Computed values

bare molybdenum(110), reaction MoCl5 → MoCl4* + Cl* at a full inhibitor layer of 1,3-dimethylimidazol-2-ylidene (bound by IMe → C5H7N2* + ½ H2; 2.6 per nm²), less one molecule per cell,, A = 1.54 nm² per cell by r2SCAN+rVV10 → atoms-in-molecules (AIM) charge of the reacting Cl atom at the transition state -0.64 e